DFT results

hexagonal HfMoN2 (P-6m2, #187) by DFT (r2SCAN) -> lowest ω_opt(Γ) (< 0 if imaginary) 78.55 1/cm
alpha-GeTe (R3m), -1.6% biaxial strain in the (0001) plane by DFT (LDA) -> lowest ω_opt(Γ) (< 0 if imaginary) 101.0 1/cm
hexagonal ScMg2Se3F (P-6m2, #187) by DFT (PBEsol) -> lowest ω_opt(Γ) (< 0 if imaginary) 87.03 1/cm, orientationally averaged electronic relative permittivity εr,∞ 7.887, directionally averaged long-wavelength refractive index 2.808
SnF2Br2 (Cmmm), +1.2% biaxial strain in the (010) plane by rVV10 -> lowest ω_opt(Γ) (< 0 if imaginary) 48.29 1/cm
hcp elemental iron (P6_3/mmc, #194), uniaxial strain ∥ [11-20]: +1.5% by PET-OMAD-S (machine-learned potential) -> lowest ω_opt(Γ) (< 0 if imaginary) 248.1 1/cm
rhombohedral SiSn (R-3m, #166), (11-20) in-plane biaxial strain of -1% by DFT (PBEsol) -> lowest ω_opt(Γ) (< 0 if imaginary) 47.59 1/cm
trigonal TiMoAlC (P-3m1, #164), at a pressure of 2 GPa by PET-OMat-S (machine-learned potential) -> lowest ω_opt(Γ) (< 0 if imaginary) 90.34 1/cm
zincblende SiGe, (001) in-plane biaxial strain of +1.5% by DFT (r2SCAN) -> lowest ω_opt(Γ) (< 0 if imaginary) 406.9 1/cm